{"compound": "Pd3Ir2PtGe3", "space_group": "Pm", "method": "PBEsol", "mean distance from Pt to its 4 nearest neighbours [Å]": 2.684, "mean distance from Ir to its 4 nearest neighbours [Å]": 2.447}